DFT results

With DFT (r2SCAN), we obtain for C2 Nb1 Ta1 in R-3m a lattice constant a of 3.161 Å, a lattice parameter c of 15.51 Å, a ρ of 11.06 g cm⁻³, a mean nearest-neighbor separation of 2.229 Å and a minimum atomic pair distance r_min of 2.223 Å.
Calculations on HfSn2GeO8 in P2/m with DFT (LDA) yield an electron effective mass of 0.24 mₑ.